First-principles data

Compound & Symmetry & Functional & Result \\
\hline
Bi1 Ca1 Zr1 & P4/nmm & r²SCAN+rVV10 & spectral reflectance R(λ) at 450 nm 41 %; spectral reflectance R(λ) at 550 nm 36 %; spectral reflectance R(λ) at 633 nm 38 %; spectral reflectance R(λ) at 650 nm 43 % \\
In4 Mn1 Pt15 & P4/mmm & r2SCAN & average volume per atom 16 Å^3/atom \\
As2 Ge2 Ta1 Ti1 & P4mm & r2SCAN & Re εr at 633 nm wavelength 18; imaginary part of the dielectric constant at a wavelength of 633 nm 17 \\
Bi1 Cl6 Cs1 In2 & R3 & r²SCAN+rVV10 shifted to the HSE06 gap & refractive index extrapolated to infinite wavelength 1.98; high-frequency dielectric constant 3.92; refractive index at 589 nm 2.06; long-wavelength birefringence 0.009; birefringence Δn at 589 nm 0.009; Abbe number Vd 16 \\
Ag2 As1 P1 S4 & P1 & r²SCAN+rVV10 & me* (19° from [111]) 0.68 m_0; electron effective mass me* at 22° from a 1.2 m_0; me* (11° from [011̄]) 1.2 m_0 \\
La2CuSi3 & Fmmm & r2SCAN & unscreened Drude plasma energy 2.60 eV; lowest bare plasma energy over all polarisations 2.47 eV; lowest-energy plasmon 14.10 eV; total solar absorptance of an opaque surface 51 %; visible transmittance T_vis at a film thickness of 10 nm 29 %; hyperbolic window width 0.00 eV \\
As2 Fr1 Se4 & P1̄ & r²SCAN+rVV10 & energy above the convex hull 11 meV/atom; mass per unit volume 5.48 g cm⁻³; formation energy with SOC -0.458 eV/atom \\
ordered Mg₀.₅Cd₀.₅Se₀.₅S₀.₅ & R3m & r²SCAN+rVV10 & pressure derivative of the band gap 41.9 meV/GPa; computed change in band gap per unit volumetric strain -2.35 eV; computed dE_g^dir/d ln V -2.35 eV; bulk modulus −V(∂P/∂V) 55.9 GPa \\